Calculated properties

| crystal | system | theory | remark | energy of the activated complex relative to the reactant in the gas phase [eV] |
|---|---|---|---|---|
| H2O* → OH* + H* on Al/Rh-terminated RhAl(110) with 3.0 preadsorbed AlCl per nm² | cell cross-section 1.01 nm^2 | RPBE//rev-vdW-DF2 | the search may have missed a lower arrangement of the layer; any barrier to entering the layer is left out | 0.52 |
| conversion of surface-bound Si2H6 to surface-bound SiH3SiH2 and one H adatom on Ir(211) with acac preadsorbed at an areal density of 1.6 nm⁻² | 1.82 nm² cell, acac: acetylacetonate | optB88-vdW//rev-vdW-DF2 | the same calculation in rev-vdW-DF2 missed its lab check on clean surfaces' barriers; the layer has a lower arrangement that the search missed; the search may have missed a lower arrangement of the layer; the saddle is mainly another motion than the bond's breaking; a reactant or product has no intact minimum | -0.61 |